{"compound": "Li2B4N5H", "space_group": "Pnma, #62", "method": "PBEsol", "density [g/cm³]": 1.98}
{"compound": "TiF4", "space_group": "P1, #1", "system": "(01-1) surface plane", "method": "r2SCAN+U+rVV10", "surface energy [J/m²]": 0.20}